Computed values

strontium ruthenium germanide SrRuGe3 [I4mm] | r2SCAN | ρλ along the worst axis: 18.8 ×10⁻¹⁶ Ω m²
GdN5Si3 [P2_12_12_1] | r2SCAN | formation enthalpy: -1.43 eV atom⁻¹